Computed values

Within PBEsol, SnGeSi₂O₈ in Immm, orthorhombic (pressure: 9 GPa) is found to have a hole conductivity effective mass (directional harmonic mean) of 1.265 m0.
Within PBEsol, SnTiZn₂O₆ in R3, rhombohedral (remark: doubtful) is found to have a hole conductivity effective mass (directional harmonic mean) of 2.722 m0.
Within PBE+D3(BJ), SnSSe in P3m1, trigonal is found to have a hole conductivity effective mass (directional harmonic mean) of 0.613 m0.
Within LDA, AlB₇As₈ in Imm2, orthorhombic is found to have a hole conductivity effective mass (directional harmonic mean) of 0.694 m0.